Calculated properties

NbNiO₄ (#12)
functional: r²SCAN+U
computed band-gap energy: 0.0 eV

BeF₄Sn (#85)
functional: r²SCAN+rVV10
volume: 13 Å³/atom

LuO₃Y (#8), compare: mixture
functional: DFT-LDA
LDA equilibrium volume: 12.72 Å³/atom
energy of formation ΔE_f (DFT-LDA): -3.897 eV atom⁻¹

Al₄Rh₇Ti₂ (#166)
functional: r²SCAN
ΔH_f: -1.0 eV atom⁻¹

BaInPb (#194)
functional: r²SCAN
volume: 36 Å³/atom

B₄PtTa₄ (#59)
functional: GGA-PBE
ΔH_f: -0.8 eV atom⁻¹

orthorhombic cerium tantalate
functional: r²SCAN
total magnetic moment per atom: 0.2 μB per atom

Cs2LaLuO4 (C2/m)
functional: r²SCAN
volume: 19 Å³/atom